Computed values

## Pd2Si [#189], Mn dissolved, element-rich limits at μi = μi(pure element) or where a vacancy formation energy reaches zero, other compounds neglected
optB86b-vdW on r2SCAN geometries results
remark: the same calculation in r2SCAN missed its lab check
activation energy for Pd-vacancy-mediated diffusion at equilibrium under Pd-rich conditions, referenced to the most stable site: 4.18 eV
Si-rich equilibrium activation enthalpy of diffusion via V_Pd, with its most stable site as the zero of energy: 1.77 eV